Calculated properties

amorphous InGaZnO4 (cooled at 3 K/ps), O atom (bonded to 3 In; 3.25 Å from the defect) at interstitial H (charge +1; as a hydroxyl; nearest metals Zn at 2.4 Å, Zn at 2.4 Å, In at 2.6 Å, Zn at 2.7 Å and In at 2.9 Å) by r²SCAN (remark: not checked against measurements; a learned potential made the glass; without the cell's charged background, about 0.2 eV higher per unit of positive charge; with the core hole its sign may differ) -> O 1s XPS binding energy shift (initial-state approximation) referenced to the mean of all O sites in the defect-free film -0.38 eV, initial-state O 1s core-level binding energy shift relative to the same atom in the defect-free structure 0.05 eV